{"compound": "Sc6Fe17Ga6Sb", "space_group": "Fm-3m", "method": "r2SCAN", "density [g/cm³]": 6.51, "energy above competing phases [meV/atom]": 134, "cohesive energy [eV/atom]": 4.29, "states at Fermi level [per eV per atom]": 0.69}